DFT results

cubic LaNi4Au [F-43m], 197Au Mössbauer effect | r2SCAN | Mössbauer quadrupole splitting of gold: 0.00 mm/s
orthorhombic LiNiPa2S5 [Cmc21] | r2SCAN | ρλ along the worst axis: 144 ×10⁻¹⁶ Ω m² | degree of spin polarization of the current: -17 %
monoclinic C6H22N2O6P2 [P21/c] | r2SCAN+rVV10 shifted to the HSE06 gap | refractive index n for 589 nm light polarised almost normal to the a–b plane: 1.57 | refractive index along the b axis at 589 nm: 1.58 | RI at 589 nm (vibration direction 4° from a): 1.59
LaZn13 [Fm-3c] | r2SCAN | optical dielectric constant (real part, 633 nm): -1.7 | imaginary part of the dielectric function at 633 nm: 40